Simulation summary

At the r2SCAN meta-GGA level, an In atom (neighbours O at 2.07, 2.08, 2.12, 2.24 and 2.34 Å; nearest metal Zn at 3.00 Å; 2.47 Å from the defect) at an O vacancy with one H 3.5 Å away (charge 0; as H on metal; the missing O was bonded to 2 In, 1 Ga and 1 Zn; the metals nearest to the vacant site are Zn at 1.9 Å, In at 1.9 Å, Zn at 2.7 Å, In at 2.7 Å and In at 3.5 Å) in In-Ga-Zn oxide (amorphous, 4:1:1 metal atomic ratio) (remark: a learned potential made the glass; it may ionize in a larger cell; this form is never the stable one in HSE06) shows an integrated s spin density within the atom's PAW sphere of 0.002 electrons, a p-orbital spin population in the atom's PAW sphere of 0.002 electrons and a d contribution to the atomic spin moment inside the PAW sphere of 0.001 electrons.
According to harmonic transition-state theory on optB88-vdW//rev-vdW-DF2, the reaction HCHO* → HCO* + H* on Ru(0001) precovered with 1.9 (EtCp) per nm² (1.59 nm² cell) (remark: the same calculation in rev-vdW-DF2 missed its lab check on clean surfaces' barriers; any barrier to entering the layer is left out) has a log10 of the reactive sticking coefficient at 300 °C, neglecting site blocking by the layer of 0.0.